First-principles data

crystal  symmetry  system  theory  remark  result
trigonal Pt<sub>2</sub>Al<sub>3</sub>  #164  O at a vacancy of Pt near Pt on Al's site, replacing a single Al atom at Wyckoff position 2d  DFT (PBEsol)  not checked against measurements  formation energy relative to that of interstitial O next to a vacancy of Al, vacancy on the 2d Al site -0.80 eV
clean rutile TiO<sub>2</sub>(110)  -  C atom (in C3H9Si; bonded to 3 H and Si; C-Si 1.88 Å) of reacted SiMe3Cl (split into C3H9Si (on O) and Cl (on Ti)), adsorbed at a surface density of 0.87 × 10¹⁴ per cm²  PBEsol ΔSCF on r2SCAN+rVV10 geometries  not checked against measurements; other products may be lower  C 1s binding energy minus that of C bonded to 3 H and one Si in Si(CH3)3Cl gas -0.68 eV